First-principles data

MgZn7O8 (P3m1), -3% (0001) biaxial strain, out-of-plane dimension fixed | GGA-PBEsol | orientationally averaged effective hole mass (harmonic average) 0.619 m0 | mean in-plane normal stress in the tension-positive convention -10.86 GPa
Ga3AlO6 (R3) | PBE+D3(BJ) | orientationally averaged effective hole mass (harmonic average) 1.535 m0